Computed values

Crystal	Space group	Functional	avg. NN distance at the S site (2 neighbors) [Å]
Br2 Nb1 S1	#5	HSE06+D3	2.463
Cr1 Rb1 S2	#15	r2SCAN meta-GGA	2.239